Within DFT-PBE, TaNbC2 (space group P-6) (at 10 GPa) is found to have a density of electronic states g(E) within roughly 0.4 eV on either side of the Fermi level of 0.517 states/eV per atom.